Computed values

compound & symmetry & system & functional & remark & result \\
\hline
CaNbO3 & Pnma & (100) surface, 11.3 Å film & HSE06 & - & E_vac − EF 2.9 eV \\
Ga₅PAs₃Sb & R3m & silicon substitutional on arsenic (site 1 of 3), sublattice concentration 1/12 & PBEsol & - & substitution energy E_sub 0.8 eV \\
Nb₂Si & I4/mcm & (101)-oriented surface, t_film = 5.9 Å & HSE06 & doubtful: it includes the strain energy of another functional's geometry & surface energy γ 2.6 J/m^2 \\
Ag₅BiTe₆ & C2/m & (010)-oriented surface, t_film = 18.6 Å & SCAN+rVV10 & doubtful: it includes the strain energy of another functional's geometry & surface energy γ 0.6 J/m^2 \\
Pt₆AgAu₃Cu₄ & P1 & - & HSE06 & doubtful: it includes the strain energy of another functional's geometry & formation energy from the elements -0.1 eV atom⁻¹ \\
Fe₃Sn & P6₃/mmc & platinum substitutional on iron, sublattice concentration 1/18 & MS-PBEl & - & average DOS within approximately ±0.4 eV of the Fermi level 0.576 states/eV per atom; spin polarisation near the Fermi level -14.13 %; total spin moment per cell 41.48 μ_B; maximum local spin moment 2.551 μ_B \\
HfZr₂N & R3̄m & (112̄0)-oriented surface, t_film = 4.8 Å & PBEsol & - & surface energy γ 2.1 J/m^2 \\
Mn4SnO8 & C2/m & - & r2SCAN0 & not the ground state & calculated maximum gap around the Fermi energy 3.433 eV; calculated HOMO-LUMO gap 3.433 eV; maximum local spin moment 3.594 μ_B \\
Mg₂NiAg & P4/mmm & (110)-oriented surface, t_film = 10.8 Å & r²SCAN & - & E_vac − EF 4.0 eV \\
Au₃Sn₂Bi₂ & C2/m & (110)-oriented surface, t_film = 4.0 Å & BEEF-vdW & doubtful & average DOS within approximately ±0.2 eV of the Fermi level 0.470 states/eV per atom \\
Mn₃Fe₄ & I4/mmm & (101)-oriented surface, t_film = 8.2 Å & PBEsol & - & average DOS within approximately ±0.2 eV of the Fermi level 1.392 states/eV per atom; spin polarisation near the Fermi level 12.12 %; maximum local spin moment 3.483 μ_B \\
BiLaO₃ & R3c & - & DD-RSH-CAM & - & calculated bandgap energy 5.2 eV \\
TiNi₄Al₅ & P4/mmm & (101)-oriented surface, t_film = 11.2 Å & PBEsol & - & average DOS within approximately ±0.2 eV of the Fermi level 0.652 states/eV per atom \\
Nb₃Ru₄Al & P4/mmm & (110)-oriented surface, t_film = 4.3 Å & r²SCAN & - & E_vac − EF 4.5 eV \\
ordered Sn₀.₅Ge₆.₅C & Cm & neutral missing carbon atom (site 1 of 2), 48-site supercell, all Δμ = 0 relative to the elemental phases & r²SCAN & - & E_f -2.1 eV \\
CrMn2AuN & P2 & Sb substituting for Au, 1 in 6 & PBEsol & doubtful & average DOS within approximately ±0.4 eV of the Fermi level 0.852 states/eV per atom; spin polarisation near the Fermi level -1.95 %; total spin moment per cell 4.483 μ_B; maximum local spin moment 2.671 μ_B \\
HfSn₄Se₁₀ & C2/m & arsenic substitutional on selenium (site 4 of 5), sublattice concentration 1/20 & r2SCAN+rVV10 & doubtful: it includes the strain energy of another functional's geometry & substitution energy E_sub 1.8 eV \\
Mn₃AgN & P4̄m2 & - & r²SCAN & - & cell length a 4.071 angstrom; c-axis length 3.949 angstrom \\
CrNi4 & I4/m & - & PBEsol & - & average volume per atom 10 Å^3/atom \\
Pb2SiGeO6 & Fm-3m & - & vdW-DF & - & Debye temperature (elastic) 477.3 K \\
orthorhombic ruthenium diboride & - & platinum substitutional on ruthenium, sublattice concentration 1/8 & GAM & - & average DOS within approximately ±0.4 eV of the Fermi level 0.380 states/eV per atom \\
AgZnGaS₃ & Cm & - & PBEsol & - & effective mass of electrons 0.14 mₑ \\
ZnIn₂ & Fm3̄m & germanium substitutional on indium, sublattice concentration 1/16 & TM & doubtful: it includes the strain energy of another functional's geometry & substitution energy E_sub 0.3 eV \\
γ-gallium monoselenide & R3m & scandium substitutional on gallium (site 2 of 2), sublattice concentration 1/14 & r2SCAN+D3(BJ) & - & substitution energy E_sub -1.0 eV \\